Simulation summary

Calculations on the reaction Al(CH3CH(CH2)CH3)3* + Ni(tmeda)Cl2* → Al(CH3CH(CH2)CH3)3Cl* + Ni(tmeda)Cl* on Al-terminated NiAl(100) (tmeda: tetramethylethylenediamine) with optB88-vdW//rev-vdW-DF2 (remark: this method puts whole depositions too far uphill) yield a reaction energy with each species adsorbed separately of -0.03 eV.
Calculations on the reaction O-H* + O-Si(SiCl3)Cl2* → (O)2Si(SiCl3)Cl* + HCl (later ligand exchange; following O-H* + Si2Cl6 → O-Si(SiCl3)Cl2* + HCl; the grafted Si is bonded to one O and two OH of the surface; SiCl3 = trichlorosilyl) on hydroxylated (0001) surface of α-Al2O3 with a bridging OH density of 15.3 nm⁻² (1.37 nm² cell) with r²SCAN+rVV10 (remark: not checked against measurements) yield an E_rxn to the isolated products, best site sampled of 0.68 eV.
With rev-vdW-DF2, we obtain for the dissociation of adsorbed N2H4 into 2 adsorbed NH2 on Ir(211) at a Cp precoverage of 1.6 nm⁻² (1.82 nm² cell) (remark: not checked against measurements) a reaction energy with each species adsorbed separately of -2.49 eV.
With rev-vdW-DF2, we obtain for the reaction SiI2N(CH3)2* → N(CH3)2* + SiI2* on Si-terminated HfSi(210) (axes b < c < a) (remark: not checked against measurements) a reaction energy with each species adsorbed separately of 0.18 eV.
Calculations on the reaction C2* → 2 C* on Al/Co-terminated CoAl(110) precovered with 14.3 Al per nm² (0.91 nm² cell) with rev-vdW-DF2 (remark: not checked against measurements; an adsorbed state may be short-lived; the surface itself rearranges) yield a reaction energy with each species adsorbed separately of -0.75 eV.
With RPBE//r²SCAN+rVV10, we obtain for the reaction O-H* + Ti(NMe2)4 → O-Ti(NMe2)3* + HNMe2 (first ligand exchange) on (001) surface of monoclinic ZrO2, hydroxylated with 7.5 bridging OH per nm² (1.07 nm² cell) (remark: not checked against measurements) an energy of the separated products relative to the separated reactants of 0.73 eV, an energy of reaction ΔE_r at the most favourable site studied (reactants and products both separated) of 0.31 eV, a reaction energy from isolated reactants to adsorbed products (before desorption) of 1.57 eV and an energy of desorption of the volatile reaction product of -0.84 eV.
With rev-vdW-DF2, we obtain for the reaction Hf(MeCp)(NH3)* → Hf(NH3)* + (MeCp)* on Hf/N-terminated HfN(100) (remark: this method puts whole depositions too far uphill) a reaction energy with each species adsorbed separately of 0.90 eV.
With rev-vdW-DF2, we obtain for the reaction AlH(CH3)2* → AlH(CH3)* + CH3* on Al/Rh-terminated RhAl(110) precovered with 3.0 CH2CHCH2 per nm² (1.01 nm² cell) (remark: this method puts whole depositions too far uphill) a reaction energy with each species adsorbed separately of 0.11 eV.
Calculations on the dissociation of adsorbed BHI2 into adsorbed BHI and I on Mo(110) with optB88-vdW//rev-vdW-DF2 (remark: not checked against measurements) yield a reaction energy with each species adsorbed separately of -3.16 eV.
Calculations on the Si2H6* → 2 SiH3* reaction on the mixed nickel/silicon-terminated NiSi(111) carrying 1.7 CH2CHCH2 nm⁻² (1.16 nm² cell) with RPBE//rev-vdW-DF2 (remark: not checked against measurements; an adsorbed state may be short-lived; it may split as it lands) yield a reaction energy with each species adsorbed separately of -1.33 eV.
Calculations on the reaction NiCl2* → NiCl* + Cl* on Ni-terminated δ-Ni2Si(100) (axes b < a < c) precovered with 5.7 Cl per nm² (1.05 nm² cell) with optB88-vdW//rev-vdW-DF2 (remark: this method puts whole depositions too far uphill; an adsorbed state may be short-lived; it may split as it lands) yield a reaction energy with each species adsorbed separately of -0.11 eV.
Calculations on CHC* → C2* + H* on Ru(10-15) precovered with 8.9 O/nm² (1.35 nm² cell) with rev-vdW-DF2 (remark: not checked against measurements; the layer rearranges into a higher form than its reference, and a lower one may exist; the search may have missed a lower arrangement of the layer) yield a reaction energy with each species adsorbed separately of 0.70 eV.
Calculations on CH3CNCH3(ads) → CH3NCCH2(ads) + H(ads) on Al-terminated Ni2Al3(10-11) with optB88-vdW//rev-vdW-DF2 (remark: not checked against measurements) yield a reaction energy with each species adsorbed separately of -0.19 eV.
Calculations on the dissociation of adsorbed CH2C(O)CCHCHC into adsorbed CHC(O)CCHCHC and H on Pt(111) with rev-vdW-DF2 (remark: not checked against measurements) yield a reaction energy with each species adsorbed separately of -0.06 eV.
With ωB97M-V//r²SCAN+rVV10, we obtain for the ligand transfer F* + AlCl(CH3)2 → Cl* + AlF(CH3)2, which hands Cl to a top Pb atom (originally bonded to 7 F) on β-PbF2(111) surface (1.35 nm² cell) (remark: not checked against measurements; may include a rearrangement of the surface) a ΔE_rxn from the most strongly bound state found to the separated products of 1.81 eV.
Calculations on the reaction O-SiMe(NMe2)2* + H2O → O-SiMe(NMe2)(OH)* + HNMe2 (co-reactant's ligand exchange; following O-H* + SiMe(NMe2)3 → O-SiMe(NMe2)2* + HNMe2; the grafted Si is bonded to one O of the surface) on OH-terminated α-cristobalite SiO2(101) with 4.9 OH nm⁻² as single silanols (1.63 nm² cell) with HSE06-D3(BJ)//r²SCAN+rVV10 with a CCSD(T) cluster correction (remark: not checked against measurements; the by-product is still bonded) yield a reaction energy from isolated reactants to adsorbed products (before desorption) of 0.20 eV.
Calculations on Si3H8* splitting into SiH3SiH2* and SiH3* on the (111) facet of C54-TiSi2, Si-terminated, with 4.4 CH3CH(CH3)O per nm² preadsorbed (1.36 nm² cell) with optB88-vdW//rev-vdW-DF2 (remark: not checked against measurements; the surface itself rearranges; the layer rearranges into a lower form than its reference; an adsorbed state may be short-lived; it may split as it lands; the layer rearranges into a higher form than its reference, and a lower one may exist; the layer has a lower arrangement that the search missed; the search may have missed a lower arrangement of the layer) yield a reaction energy with each species adsorbed separately of 1.32 eV.
Calculations on the reaction CH2NH* → CH2* + NH* on Al/Ru-terminated RuAl(110) with optB88-vdW//rev-vdW-DF2 (remark: not checked against measurements) yield a reaction energy with each species adsorbed separately of -0.44 eV.
With rev-vdW-DF2, we obtain for bond scission in TaI2* yielding TaI* + I* on Al-terminated Al3Ta(110) after adsorption of an additional 17.2 Al atoms nm⁻² (1.4 nm² cell) (remark: this method puts whole depositions too far uphill; the surface itself rearranges; an adsorbed state may be short-lived; the products may have a lower form, or attract) a reaction energy with each species adsorbed separately of 0.36 eV.
Calculations on the reaction Si-O + H2S → Si-SH + H-O of one molecule with one Si-O bond in borophosphosilicate glass with three B and two P to 14 Si (modelled as Si28B6P4O75) (at one 1.62 Å bond picked as typical, with the attacked Si bonded to 4 O, and the leaving O to 2 Si at an angle of 143° to the bond) with rev-vdW-DF2 on r²SCAN+rVV10 geometries (remark: the same calculation in r2SCAN+rVV10 missed its lab check on reaction energies; the glass is a bond-switching model) yield a reaction energy ΔE referenced to the isolated molecule and the bare glass, negative if favorable of 1.64 eV.
Calculations on the dissociation of Mo(NH3)I3* into MoI3* and NH3* on Mo/N-terminated β-Mo2N(001) with optB88-vdW//rev-vdW-DF2 (remark: this method puts whole depositions too far uphill; close to its periodic image, so may depend on the cell's size; the program warned about an electronic state) yield a reaction energy with each species adsorbed separately of -0.20 eV.
Calculations on the etch step (*Si)SiF3 + *Ge-F → *Si-*Ge + SiF4(g), where the two that stay were already bonded before the step (SiF4 leaving, with a neighbour's F; once the site has reacted with 2 F2) on (100)-oriented Si0.5Ge0.5 with a 2×1 surface whose dimer atoms each carry one F (at the Si that starts bonded to F at 1.56, F at 1.58, F at 1.60 and Si at 2.33 Å, whose 2.33 Å bond breaks, 1.22 nm² cell) with rev-vdW-DF2//r²SCAN+rVV10 (remark: r2SCAN+rVV10 missed its lab check on desorption; may include the relief of strain in an etched pit; one random arrangement of the alloy) yield a reaction energy to separated products of -0.32 eV.
With rev-vdW-DF2 on r²SCAN+rVV10 geometries, we obtain for the reaction Sn-O + HF → Sn-F + H-O of one molecule with one Sn-O bond in amorphous-phase ZnSnO3 (at one 2 Å bond picked for a low transition state, with the attacked Sn bonded to 5 O, and the leaving O to 2 Sn and 1 Zn at angles of 126° and 132° to the bond) (remark: the same calculation in r2SCAN+rVV10 missed its lab check on reaction energies; a learned potential made the glass; the search is unsure in glasses with a metal; the molecule falls apart with no barrier; the attacked bond doesn't fully break) a reaction energy ΔE referenced to the isolated molecule and the bare glass, negative if favorable of 0.09 eV.
Calculations on the reaction Al-O + H2S → Al-SH + H-O of one molecule with one Al-O bond in amorphous-phase LaAlO3 (at one 1.78 Å bond picked as typical, with the attacked Al bonded to 4 O, and the leaving O to 2 Al and 2 La at angles of 95°, 100° and 135° to the bond) with rev-vdW-DF2 on r²SCAN+rVV10 geometries (remark: the same calculation in r2SCAN+rVV10 missed its lab check on reaction energies; a learned potential made the glass; other bonds change too; the search is unsure in glasses with a metal; the molecule falls apart with no barrier; includes a lasting rearrangement of the glass) yield a reaction energy ΔE referenced to the isolated molecule and the bare glass, negative if favorable of 2.64 eV.
With RPBE//r²SCAN+rVV10, we obtain for the reaction CH3* + H* → CH4(g) (recombinative desorption) at two neighbouring top atoms (Ge-CH3 and Sn-H) on H-terminated Ge(111) except at the reaction site (1.25 nm² cell) (remark: not checked against measurements) a reaction energy to the separated products of 0.13 eV, a ΔE_r to the adsorbed product state, prior to desorption of 0.21 eV and a desorption energy of the volatile product of -0.07 eV.
Calculations on the surface reaction CH2C(CH2)N* → CH2C(CH)N* + H* over η2-CuAl(001) (Al/Cu termination, b < c < a setting) with r²SCAN+rVV10//rev-vdW-DF2 (remark: not checked against measurements; the surface itself rearranges) yield a reaction energy with each species adsorbed separately of 1.41 eV.
With RPBE//r²SCAN+rVV10, we obtain for the reaction GeH3C4H9(g) → GeH2C4H9* + H* (dissociative adsorption) at neighbouring atoms of two dimers in one row (bare Ge and bare Ge) on 2×1-reconstructed clean Ge(001) (2.56 nm² cell) (remark: not checked against measurements; a state with two lone dangling bonds may have a lower, spin-polarized form) a reaction energy relative to the separated reactants of -0.49 eV.
With rev-vdW-DF2, we obtain for the reaction Si(CH3)3(OCH(CH2N(CH3)2)(CH3))* → Si(CH3)2(OCH(CH2N(CH3)2)(CH3))* + CH3* on Cu(111) (remark: not checked against measurements) a reaction energy with each species adsorbed separately of 0.41 eV.
Calculations on the elementary step HCO* → CH* + O* on the Al/Cu-terminated θ-CuAl2(101) surface with rev-vdW-DF2 (remark: not checked against measurements; the surface itself rearranges) yield a reaction energy with each species adsorbed separately of -1.54 eV.
Calculations on the reaction Ni(EtCp)2* + H* → Ni(EtCp)* + EtCpH* on Ni(111) (EtCpH: 1-ethylcyclopentadiene) with rev-vdW-DF2 (remark: this method puts whole depositions too far uphill) yield a reaction energy with each species adsorbed separately of -1.13 eV.
With rev-vdW-DF2//r²SCAN+rVV10, we obtain for the reaction O-H* + ZrCl4 → O-ZrCl3* + HCl (first ligand exchange) on hydroxylated hexagonal La2O3(0001) at a coverage of 10.0 OH per nm² (1.20 nm² cell) (remark: not checked against measurements) an overall reaction energy, from separated reactants to separated products of -2.24 eV, an energy of reaction from isolated reactants to isolated products, at the best site identified of -2.41 eV, a reaction energy from separated reactants to adsorbed products, before desorption of -2.85 eV and a desorption energy of the volatile product of 0.61 eV.
With r²SCAN on r²SCAN+rVV10 geometries, we obtain for the reaction Si-O + NH3 → Si-NH2 + H-O of one molecule with one Si-O bond in amorphous-phase TiSi2O6 (at one 1.61 Å bond picked for a low product, with the attacked Si bonded to 4 O, and the leaving O to 1 Si and 1 Ti at an angle of 159° to the bond) (remark: the same calculation in r2SCAN+rVV10 missed its lab check on reaction energies; a learned potential made the glass; other bonds change too; the search is unsure in glasses with a metal; includes a lasting rearrangement of the glass) a reaction energy ΔE referenced to the isolated molecule and the bare glass, negative if favorable of -0.53 eV.